DFT results

| Crystal | Symmetry | Case | experimental value | Theory | Result |
|---|---|---|---|---|---|
| MnPt6Zn | P4/mmm | - | - | r2SCAN | first-neighbor distance r(Pt–Pt) 2.75 Å; Pt–Zn nearest-neighbor distance 2.75 Å; Mn–Pt nearest-neighbor distance 2.76 Å |
| IrRhO4 | Cmmm, no. 65 | iridium-193 Mössbauer spectra | - | r2SCAN | Ir isomer shift relative to Ir metal -0.41 mm/s |
| barium diazide (Ba(N3)2) | P21/m, no. 11 | - | bulk modulus = 42 GPa | r2SCAN | pressure derivative of the band gap 11.1 meV/GPa; theoretical hydrostatic deformation potential of the gap (dE_g/dlnV) -0.43 eV; theoretical V(∂Eg^dir/∂V) -0.43 eV; bulk modulus 38.7 GPa |
| C20H10Br2N2 | C2/c, no. 15 | - | - | r2SCAN+rVV10 | absolute value of eQV_zz/h at the bromine nucleus 582 MHz; highest pure quadrupole resonance frequency of bromine 292 MHz |
| In5MgCa4 | P4/mmm, no. 123 | - | - | r2SCAN | interband imaginary permittivity ε″ at 0.5 eV 71; interband imaginary permittivity ε″ at 0.75 eV 33; interband imaginary permittivity ε″ at 1 eV 25; interband imaginary permittivity ε″ at 1.25 eV 21; interband imaginary permittivity ε″ at 1.5 eV 20; interband imaginary permittivity ε″ at 2 eV 10 |
| Al3Hf2Sc | Imma, no. 74 | - | - | r2SCAN | ρλ along the worst axis 16.7 ×10⁻¹⁶ Ω m²; current spin polarisation P 20 % |
| Zn3AgY6 | P21/m, no. 11 | - | - | r2SCAN | ΔEf -0.24 eV/atom |
| LiTlTeS3 | Cmcm | - | - | r2SCAN | interband imaginary permittivity ε″ at 0.5 eV 7.2; interband imaginary permittivity ε″ at 0.75 eV 4.5; interband imaginary permittivity ε″ at 1 eV 3.9; interband imaginary permittivity ε″ at 1.25 eV 3.8; interband imaginary permittivity ε″ at 1.5 eV 3.6; interband imaginary permittivity ε″ at 2 eV 7.8 |
| AgCs4Br3 | Cmmm, no. 65 | - | - | r2SCAN with spin–orbit coupling | valence-band spin splitting Δv 0.00 meV; α (VB spin splitting) 0.00 eV Å; spin-orbit-induced spin splitting in the conduction band 0.00 meV; coefficient α of the linear-in-k spin splitting in the conduction band 0.00 eV Å |
| Zr2AsSe2 | R-3m, no. 166 | - | - | r2SCAN+rVV10 | theoretical band gap 0.00 eV |
| ScTb3Na4S8 | R-3m, no. 166 | - | - | r2SCAN | splitting of the top two valence bands 0.00 eV |
| NH4InCl4 | I41/a, no. 88 | - | - | r2SCAN with spin–orbit coupling | valence-band spin splitting Δv 0.00 meV; α (VB spin splitting) 0.00 eV Å; spin-orbit-induced spin splitting in the conduction band 0.00 meV; coefficient α of the linear-in-k spin splitting in the conduction band 0.00 eV Å |